DFT results

AlZr3N2 in P63/mmc by DFT (PBEsol) -> heat of formation -1.4 eV/atom
ordered AgTe0.5S1.5 in Cc, H at an interstitial site (H(i)) by r2SCAN, against HSE06's band edges -> donor CTL below the CB minimum 0.91 eV, min(ET − EV, EC − ET) for the deepest defect level 0.91 eV, acceptor ionization energy 1.36 eV, defect formation energy of interstitial hydrogen in the +1 charge state for EF at the top of the valence band 0.07 eV
Ge3TeSe2 in C2/m by r2SCAN+rVV10 -> bulk modulus K 29 GPa
Fe5CoAl6 in P2/m by DFT (r2SCAN) -> ΔE for the lowest-energy site swap of two unlike atoms 0.09 eV
Ba9Ca17ZnO27 in P3m1 by r2SCAN0 -> calculated energy gap 4.9 eV
orthorhombic CaVO3 in Pnma, (010) facet by DFT (r2SCAN) -> adsorption energy of intact H2 (r²SCAN) -0.11 eV
ordered Hf0.75Zr0.25O2 in P1, substitutional Sb on the Hf site (SbHf) by the study of a defect in HSE06 (with r2SCAN's lattice and size correction) -> donor level below the CBM (HSE06) 2.57 eV, defect acceptor ionization energy EA − EV calculated with HSE06 3.24 eV, HSE06-calculated depth ΔE of the deepest defect level from the closer of Ec and Ev 2.57 eV
orthorhombic dinickel silicide by DFT (r2SCAN) -> current spin polarisation (positive for majority spin) 0.00 %, smallest principal plasma frequency 4.16 eV, largest plasma energy ħω_p along any direction 4.51 eV, bulk resistivity times mean free path, ρ0λ 11.6 10⁻¹⁶ Ω m², best-axis ρλ product 10.5 10⁻¹⁶ Ω m², worst-axis ρλ product 12.9 10⁻¹⁶ Ω m²
WPd4 in R-3m by r2SCAN+rVV10 -> calculated energy gap 0.0 eV
YMoN2 in Pnma, dilute Cl solute by DFT (r2SCAN) -> N-site substitutional solution enthalpy of Cl 0.38 eV, E_sol(Cl_N) at the solubility limit 3.12 eV, ΔV per Cl-for-N substitution 11.2 Å3
dehydroxylated pyrophyllite (Al2Si4O11) in P-1 by hybrid DFT (HSE06) -> calculated energy gap 6.1 eV
Ca2GaSbN4 in P21, spin polarisation off by hybrid DFT (HSE06) -> calculated energy gap 2.6 eV
Nb2C in P-3m1 by DFT (r2SCAN) -> surface energy of the easiest face's energetically favored termination at the upper limit of the C chemical potential 2.62 J/m2, C-rich-limit work function ϕ of the energetically favoured termination of the easiest-to-form face 4.62 eV
Sr3Al2As4 in C2/c, (001) facet by r2SCAN+rVV10 -> surface energy σ 0.8 J/m2
TlSb15Br48 in Cm, (130) facet by r2SCAN+rVV10 -> surface energy σ 0.2 J/m2
CaLa2SnO6 in R-3 by DFT (r2SCAN) -> depth of the hole polaron level 2.01 eV, self-trapping energy of the hole polaron 0.56 eV
davemaoite (monocalcium silicate) in Pm-3m, (211) facet by DFT (r2SCAN) -> surface energy σ 0.9 J/m2
ordered Cd0.5Zn0.5GeAs2 in I-4 by DFT (r2SCAN) -> total magnetic moment per atom 0.0 μB/atom
BaCoO2 in Cmcm by DFT (r2SCAN) (remark: the magnetic order is undecided) -> maximum local moment m_max 0.89 μB, magnetic polarization J 0.00 T, energy by which FM order is favored over the best competing order -1 meV per magnetic atom
Mg6Cu2In in Immm, (010) facet by DFT (LDA) -> surface energy σ 0.8 J/m2
ZrZn16Ge15As8P24 in P1 by r2SCANh -> calculated band gap with SOC 1.54 eV, density 4.48 g cm⁻³, E_compound − E_competing phases 33 meV per atom
Hf36In18BN18 in Cm, spin polarisation off by DFT (r2SCAN) -> average volume per atom 17 A^3/atom
ZrTi2Ga5 in I4/mmm by r2SCAN+rVV10 -> total magnetic moment per atom 0.0 μB/atom
Pr2AuP3 in Pnma, (103) facet by DFT (r2SCAN) -> vacuum work function 3.9 eV
Ta2Mo2C3 in C2/m by DFT (PBEsol) -> heat of formation -0.4 eV/atom
Cu72PbSi23 in P-6m2 by DFT (r2SCAN) -> heat of formation 0.0 eV/atom
Zr2Co2In in P4/mbm, (310) facet by DFT (r2SCAN) -> surface energy σ 1.8 J/m2
Pr2CuS in Cmcm by r2SCAN, harmonic -> r2SCAN-calculated lowest optical vibrational frequency at Γ (minus sign for imaginary modes) 22 cm-1, max. phonon frequency at q = 0 (r2SCAN, without NAC) 273 cm-1, r2SCAN minimum phonon frequency ω_min over cell-doubling modes (< 0 if imaginary) -9 cm-1, max. imag. phonon freq. (r2SCAN, listed as negative, 0 if none) -9 cm-1, highest r2SCAN phonon frequency 278 cm-1
SrGaTaO5 in C2/c, (001) facet by DFT (r2SCAN) -> surface energy σ 1.3 J/m2
CsYHgTe3 in Cmcm by r2SCAN+rVV10 -> average volume per atom 37 A^3/atom
ZrAs4O12 in Pbcn by DFT (r2SCAN) (remark: with most of the surface rearranged) -> flatness of the Wulff construction 1.03, E_form (5 nm NP) -1.546 eV/atom
Zn5SeS4 in I-4m2 by DFT (r2SCAN) -> density 4.40 g cm⁻³, E_compound − E_competing phases 6 meV per atom, cohesive energy of the solid 3.12 eV/atom